With ωB97M(2) with measured sublimation enthalpies and rev-vdW-DF2's formation energy of the solid, we obtain for the reaction Ti(N(CH3)2)4(g) + 2 Al(CH3)2Cl(g) → TiAl(s) + Al(CH3)Cl2(g) + 1/2 HN(CH3)2(g) + 7/2 CH3NCH2(g) + 3 CH4(g) (remark: the same calculation in ωB97M-V missed its lab check) a reaction enthalpy at 298 K of 2.88 eV. Calculations on HfO2 in the monoclinic P21/c phase (on a (011) polar-phase template at 0% epitaxial strain, each phase in its own minimum-energy orientation) with r2SCAN+rVV10 yield a calculated density of 9.800 g cm⁻³ and an effective polar-mode frequency of 288 cm⁻¹. Calculations on bcc Mo asymmetric Σ75 (3 -4 0)/(2 -11 10) GB, 52.2° misorientation, with interstitial O (site no. 27 of 142 in order of increasing energy from a machine-learning potential, 0.67 solutes per nm²) with PBEsol + Landauer transport (remark: the same calculation in r2SCAN missed its lab check on pure metals' clean boundaries; the solute changed the boundary's structure) yield an additional specific resistance due to the solute of 0.053 fΩ m², an ASR (area-specific resistance) of 0.959 fΩ m², a mean electron reflection probability for incidence from the (3 -4 0) grain of 54.2 %, a mean electron reflection probability for incidence from the (2 -11 10) grain of 53.5 % and a ballistic Landauer conductance per unit area of 0.5614 ×10¹⁵ S/m². With r²SCAN, we obtain for a regular Si atom (as a self-trapping site) near the interface of monoclinic HfO2(001) on amorphous SiO2 (0.6 Å into the amorphous SiO2 from interface 1, at a site bonded to 4 O, Fermi level at the VBM of monoclinic HfO2) (remark: one site in one model; not checked against measurements) a formation energy relative to the as-built neutral site at charge 0 of 0.00 eV. Calculations on the reaction Cu(P(CH3)3)(acac)(g) + 3 Al(CH3)3(g) → CuAl2(s) + Al(acac)(CH3)2(g) + P(CH3)3(g) + 7/16 CH2CCHCCH(g) + 77/16 CH4(g) (acac: acetylacetonate) with optB88-vdW//rev-vdW-DF2 (remark: this method missed its lab check, putting depositions too far uphill) yield a ΔE_el for the reaction of -3.11 eV, a Gibbs free energy change at 200 °C for gaseous reactants and products each at 1 bar of -4.29 eV, a Gibbs free energy change at 300 °C for gaseous reactants and products each at 1 bar of -4.54 eV and a Gibbs free energy change at 400 °C for gaseous reactants and products each at 1 bar of -4.77 eV. With binary-encounter-Bethe (BEB) theory on Hartree-Fock orbitals with an ωB97M-V threshold, we obtain for gaseous CF3C≡CF (name: tetrafluoropropyne) (remark: not checked against measurements) a k_iz (Maxwellian, T_e = 2 eV) of 6.2e-17 m³/s, a k_iz (Maxwellian, T_e = 3 eV) of 6.4e-16 m³/s, a k_iz (Maxwellian, T_e = 5 eV) of 5.2e-15 m³/s and a k_iz (Maxwellian, T_e = 10 eV) of 3.5e-14 m³/s. With r2SCAN+rVV10, we obtain for the reaction Si-N + NH3 → Si-NH2 + H-N of one molecule with one Si-N bond in amorphous SiBCN with 8% H (modelled as Si28B24N54C8H10) (at one 1.67 Å bond picked as typical, with the attacked Si bonded to 3 N and 1 C, and the leaving N to 3 Si at angles of 124° and 140° to the bond, at the transition state) (remark: the glass is a bond-switching model; other bonds change too; the attacked bond doesn't fully break) a wavenumber of the imaginary mode with the remaining glass immobilised of 1428 cm⁻¹, a d(Si–N) between the attacked and leaving atoms of 1.74 Å, a Si···N separation of the attacked centre and the guest molecule's N of 1.81 Å, an internuclear distance r from the transferred H to the N of the attacking molecule of 1.27 Å and a distance d(N–H) between the leaving and transferred atoms of 1.38 Å. With r2SCAN+rVV10, we obtain for the etch step *TiF2 + HF(g) → *TiF2-F + H (on 1 O) (HF splitting its H-F bond) on fluorinated rutile TiO2(110), with 5.2 terminal F and 5.2 bridging F per nm² (at a site where one Ti atom starts bonded to O at 1.86, O at 1.90, O at 1.90, O at 2.02, F at 1.97, F at 1.97 Å, 1.15 nm² cell) (remark: sensitive to the slab's thickness; the surface is metastable, as it has a lower form) a titanium-fluorine distance in the transition-state geometry, for the bond that forms of 2.01 Å, a r(F-H) at the TS, bond broken of 1.21 Å and a lower bound on the imaginary frequency of the transition state of 549 cm⁻¹. Calculations on Al(C2H5)3* + NiCl2* -> Al(C2H5)3Cl* + NiCl* on Al/Ni-terminated NiAl (110) with rev-vdW-DF2 (remark: the saddle is only one stage's, and another may be higher; DFT didn't follow the whole path) yield a Ni-Cl separation at the saddle point for the dissociating bond of 2.17 Å, an Al-Cl separation at the saddle point for the nascent bond of 3.67 Å, an abs(ν_imag) at the TS, rigid slab of 20 cm⁻¹, a net atomic Bader charges summed over the adsorbate in the transition state of -1.25 e and a zero-point vibrational energy correction to the forward reaction barrier of -0.01 eV. Calculations on an O atom (bonded to 2 Hf at 2.03 to 2.12 Å and 1 Zr at 2.21 Å; 4.6 Å into the orthorhombic Hf0.5Zr0.5O2 from the electrode's outer plane that the polarization points towards) in a stack of W(001)/orthorhombic Hf0.5Zr0.5O2/W(001) stack with 6.0 extra O atoms per nm² with LAK ΔSCF on r2SCAN geometries (remark: atoms' shifts narrowly missed their lab check; one small model of the interface; the stack has a lower, rebuilt form; the shift's zero is unsure by a few tenths of an eV) yield an O 1s BE shift (vs. mean line in orthorhombic Hf0.5Zr0.5O2, 3–5.5 Å from the metal) of -0.25 eV. With binary-encounter-Bethe (BEB) theory on Hartree-Fock orbitals with an ωB97M-V threshold, we obtain for gaseous NHF2 (name: difluoroamine) (remark: not checked against measurements) an electron-impact total ionization cross section (TICS) at 200 eV of 3.71 Å², an electron-impact total ionization cross section (TICS) at 500 eV of 2.47 Å² and an electron-impact total ionization cross section (TICS) at 1000 eV of 1.58 Å². Calculations on an ordered monolayer of the phosphonic acid C12H11O3P (R-PO(OH)2 → RPO3H* + ½ H2, R = biphenyl-4-yl) on bare Cu(111) (4.55 molecules per nm², 2 per cell) with r2SCAN+rVV10 on rev-vdW-DF2 geometries (remark: not checked against measurements) yield an average reaction energy per adsorbate (uncoated surface and gas as reference, negative = favourable) of -2.21 eV and a work function of the bare surface of 4.96 eV.